| Compound | Space group | Functional | Average volume per atom [Å^3/atom] |
|---|---|---|---|
| TiNiPt₂ | P4/mmm, #123 | DFT-r2SCAN | 13.9 |
| CuRuBr6 | C2/m | r2SCAN+rVV10 | 26.6 |